a single Ru adatom on Cu(111) with Ir in a quarter of its top layer; transition-state theory on PBEsol with r²SCAN+rVV10's prefactor (remark: not checked against measurements; the added element's arrangement is assumed); rate per path of hopping in the easiest direction (25 °C): 490000 s⁻¹; rate per path of hopping in the easiest direction (100 °C): 1e+07 s⁻¹; rate per path of hopping in the easiest direction (250 °C): 3.3e+08 s⁻¹; rate per path of hopping in the easiest direction (400 °C): 2.3e+09 s⁻¹
a single Pd adatom on two layers of pseudomorphic Pd on Ru(0001); transition-state theory on RPBE with r²SCAN+rVV10's prefactor (remark: not checked against measurements; the added element's arrangement is assumed; only a scale, as the barrier is under 3 kT); rate per path of hopping in the easiest direction (100 °C): 1e+11 s⁻¹; rate per path of hopping in the easiest direction (250 °C): 2.3e+11 s⁻¹; rate per path of hopping in the easiest direction (400 °C): 3.6e+11 s⁻¹
single W atom adsorbed on the Mo(110) surface at a biaxial tensile strain of 3%; transition-state theory on RPBE with r²SCAN+rVV10's prefactor (remark: not checked against measurements); rate per path of hopping in the easiest direction (25 °C): 2.2 s⁻¹; rate per path of hopping in the easiest direction (100 °C): 520 s⁻¹; rate per path of hopping in the easiest direction (250 °C): 270000 s⁻¹; rate per path of hopping in the easiest direction (400 °C): 8.4e+06 s⁻¹